formula, space group, theory, remark, result
ZrNi4Si2, P42/mnm, r2SCAN, -, width of the photon-energy range with hyperbolic dispersion 0.00 eV; average imaginary part of the interband relative permittivity (800–2500 nm) 46
monoclinic Co3IrLa8, Cm, r2SCAN, -, D(EF) 0.71 per eV per atom
Nb5Si2Sb, I4/mcm, r2SCAN, "metallic, and in good metals electrons carry most of the heat", bulk-to-shear modulus ratio 1.72; vl 6.55 km s⁻¹; shear wave velocity 3.75 km s⁻¹; mean sound velocity vm 4.17 km s⁻¹; θD 481 K; lower limit of lattice thermal conductivity 1.2 W/m-K
monoclinic F5Li2V, C2/c, r2SCAN+U, -, stiffness matrix element C46 2.1 GPa